Simulation summary

r2SCAN with HSE06 band edges gives interstitial Ag (Ag_{i}) in Ag3AuSe2 (#214) a (+/0) charge transition level above the VBM of 0.88 eV and a donor ionization energy (+/0) of 0.01 eV.

r2SCAN+rVV10 with HSE06 band edges predicts that a vacant Te site (Va_{Te}) in defect chalcopyrite zinc gallium telluride has a (2+/0) charge transition level above the VBM of 0.28 eV, a (2+/0) charge transition level below the CBM of 1.52 eV, an acceptor ionization energy (0/−) of 1.28 eV, a (0/−) charge transition level below the CBM of 0.52 eV, a (−/2−) charge transition level above the VBM of 1.44 eV and a (−/2−) charge transition level below the CBM of 0.37 eV.

r2SCAN with HSE06 band edges predicts that a vacant Se site (Va_{Se}) in beta-LiAsSe2 (4a site at (0.01, 0.26, 0.52)) (remark: further charges may be stable) has a (2+/+) charge transition level above the VBM of 0.50 eV, a (2+/+) charge transition level below the CBM of 0.78 eV, a (+/0) charge transition level above the VBM of 1.13 eV and a donor ionization energy (+/0) of 0.16 eV.

PBE0 gives La on Hf's site next to S on O's site in monoclinic HfO2 (P21/c) (remark: a level of La_Hf–S_O may be missing) a (+/−) charge transition level above the VBM of 2.68 eV.

r2SCAN with HSE06 band edges predicts that Si on Ga's site in CuAu-ordered InGaP2 (P-4m2) has a (+/0) charge transition level above the VBM of 1.74 eV and a donor ionization energy (+/0) of 0.01 eV.

r2SCAN with HSE06 band edges predicts that Dy on Mg's site in rock-salt MgS (Fm-3m) (remark: further charges may be stable; 4f levels left out) has a (+/0) charge transition level above the VBM of 3.58 eV and a donor ionization energy (+/0) of 0.22 eV.

r2SCAN with HSE06 band edges predicts that C substituting for P (C_{P}) in SrZnPF (#129) (remark: further charges may be stable) has an acceptor ionization energy (0/−) of 0.60 eV and a (0/−) charge transition level below the CBM of 1.11 eV.

r2SCAN with HSE06 band edges predicts that Li substituting for Mg (Li_{Mg}) in Cu2MgSiSe2S2 (#42) has an acceptor ionization energy (0/−) of 0.14 eV and a (0/−) charge transition level below the CBM of 2.27 eV.

HSE06 predicts that Ge substituting for P (Ge_{P}) in BaSi2P2 (#105) has an acceptor ionization energy (0/−) of 0.59 eV and a (0/−) charge transition level below the CBM of 0.75 eV.

HSE06 gives the Ta–Al complex (Ta_{Zr}–Al_{Zr}) in baddeleyite (zirconium oxide) a (+/0) charge transition level above the VBM of 0.69 eV, a donor ionization energy (+/0) of 4.52 eV, an acceptor ionization energy (0/−) of 4.80 eV and a (0/−) charge transition level below the CBM of 0.41 eV.

DD-RSH-CAM predicts that C substituting for O (C_{O}) in Cd2P6O17 (#14) (2a site at (0, 0, 0)) (remark: By its imaginary polar vibration the perfect crystal would distort at 0 K, and these numbers are for the undistorted form) has a (2+/+) charge transition level above the VBM of 3.01 eV, a (2+/+) charge transition level below the CBM of 6.55 eV, a (+/0) charge transition level above the VBM of 3.26 eV, a donor ionization energy (+/0) of 6.30 eV, an acceptor ionization energy (0/−) of 6.00 eV and a (0/−) charge transition level below the CBM of 3.56 eV.

HSE06 gives the Zn–Cd complex (Zn_{Ga}–Cd_{Ga}) in 3C-gallium(III) phosphide an acceptor ionization energy (0/−) of 0.11 eV, a (0/−) charge transition level below the CBM of 2.13 eV, a (−/2−) charge transition level above the VBM of 0.49 eV and a (−/2−) charge transition level below the CBM of 1.75 eV.

HSE06 predicts that the Hf–Ga complex (Hf_{Al}–Ga_{Al}) in θ-aluminium oxide has a (+/−) charge transition level above the VBM of 5.36 eV and a (+/−) charge transition level below the CBM of 1.21 eV.

HSE06 predicts that W substituting for Ta (W_{Ta}) in zinc tantalate (#136) has a (+/0) charge transition level above the VBM of 3.11 eV, a donor ionization energy (+/0) of 1.36 eV, an acceptor ionization energy (0/−) of 3.60 eV, a (0/−) charge transition level below the CBM of 0.87 eV, a (−/2−) charge transition level above the VBM of 3.91 eV and a (−/2−) charge transition level below the CBM of 0.56 eV.

HSE06 gives Nd substituting for Zn (Nd_{Zn}) in columbite-type zinc metavanadate (remark: 4f levels left out) a (+/0) charge transition level above the VBM of 2.40 eV and a donor ionization energy (+/0) of 1.10 eV.

HSE06 predicts that Si on Al's site in Ga7AlAs8 (F-43m) (remark: further charges may be stable) has a (+/0) charge transition level above the VBM of 1.46 eV and a donor ionization energy (+/0) of 0.00 eV.

DD-RSH-CAM gives Cl substituting for S (Cl_{S}) in Tl3SbS3 (#160) (remark: further charges may be stable) a (+/−) charge transition level above the VBM of 1.63 eV and a (+/−) charge transition level below the CBM of 0.36 eV.

HSE06 gives interstitial O (O_{i}) in K2NiF4-type strontium orthostannate (#139) a (+/0) charge transition level above the VBM of 0.65 eV, a donor ionization energy (+/0) of 3.85 eV, a (0/2−) charge transition level above the VBM of 2.58 eV and a (0/2−) charge transition level below the CBM of 1.93 eV.

r2SCAN with HSE06 band edges predicts that Al substituting for Sn (Al_{Sn}) in TiSnO4 (#109) has an acceptor ionization energy (0/−) of 0.67 eV and a (0/−) charge transition level below the CBM of 2.77 eV.

HSE06 predicts that a vacant Si site (Va_{Si}) in chalcopyrite BeSiAs2 (remark: further charges may be stable) has a (2+/+) charge transition level above the VBM of 0.08 eV, a (2+/+) charge transition level below the CBM of 1.58 eV, a (+/0) charge transition level above the VBM of 0.50 eV, a donor ionization energy (+/0) of 1.16 eV, a (0/2−) charge transition level above the VBM of 1.40 eV and a (0/2−) charge transition level below the CBM of 0.26 eV.

HSE06 gives interstitial Y in Y4Al2O9 (P21/c) (remark: further charges may be stable) an acceptor ionization energy (0/−) of 5.36 eV, a (0/−) charge transition level below the CBM of 0.67 eV, a (−/3−) charge transition level above the VBM of 5.69 eV and a (−/3−) charge transition level below the CBM of 0.35 eV.

r2SCAN+rVV10 with HSE06 band edges predicts that La substituting for Hg (La_{Hg}) in ordered Hg0.5Cd0.5S (#31) has a (+/0) charge transition level above the VBM of 1.23 eV and a donor ionization energy (+/0) of 0.01 eV.

r2SCAN with HSE06 band edges predicts that interstitial O (O_{i}) in Ba4Nb2O9 (#176) (remark: further charges may be stable) has a (0/2−) charge transition level above the VBM of 2.20 eV and a (0/2−) charge transition level below the CBM of 2.95 eV.

r2SCAN+rVV10 with HSE06 band edges gives N substituting for S (N_{S}) in hafnium trisulfide (#11) (reduced coordinates (0.62, 0.25, 0.83), position 2e) a (+/0) charge transition level above the VBM of 0.28 eV, a donor ionization energy (+/0) of 1.70 eV, an acceptor ionization energy (0/−) of 1.22 eV and a (0/−) charge transition level below the CBM of 0.75 eV.

HSE06 gives Nb substituting for Hf (Nb_{Hf}) in RbHfF5 (#64) a (+/0) charge transition level above the VBM of 5.07 eV, a donor ionization energy (+/0) of 4.05 eV, an acceptor ionization energy (0/−) of 7.01 eV and a (0/−) charge transition level below the CBM of 2.10 eV.

DD-RSH-CAM gives a Li interstitial defect (Li_{i}) in W2O3(PO4)2 (#62) (remark: further charges may be stable) a (+/0) charge transition level above the VBM of 4.29 eV and a donor ionization energy (+/0) of 1.45 eV.

DD-RSH-CAM gives Li substituting for Hg (Li_{Hg}) in HgBeS2 (#122) a (+/−) charge transition level above the VBM of 0.71 eV and a (+/−) charge transition level below the CBM of 2.14 eV.

r2SCAN with HSE06 band edges predicts that La substituting for Ca (La_{Ca}) in Ca2AgBiS4 (#42) has a (+/0) charge transition level above the VBM of 1.31 eV and a donor ionization energy (+/0) of 0.00 eV.

HSE06 gives a H interstitial defect (H_{i}) in indium vanadate (#63) a (+/0) charge transition level above the VBM of 2.95 eV and a donor ionization energy (+/0) of 1.76 eV.

r2SCAN+rVV10 with HSE06 band edges predicts that Sn substituting for Sb (Sn_{Sb}) in ScSbSe3 (#160) has an acceptor ionization energy (0/−) of 0.01 eV and a (0/−) charge transition level below the CBM of 1.23 eV.

r2SCAN+rVV10 with HSE06 band edges predicts that a vacant Te site (Va_{Te}) in CsTeSe3 (#14) (remark: further charges may be stable; From another starting structure this defect rearranged the whole cell, so a lower form exists, its energies are upper limits, and its levels may be wrong) has a (0/2−) charge transition level above the VBM of 0.59 eV and a (0/2−) charge transition level below the CBM of 0.71 eV.

HSE06 gives H vacancy in C10H12La2O16 (P21/c) (site 4e at 0.3 0.72 0.01) a (+/0) charge transition level above the VBM of 1.58 eV, a donor ionization energy (+/0) of 3.96 eV, an acceptor ionization energy (0/−) of 3.72 eV and a (0/−) charge transition level below the CBM of 1.81 eV.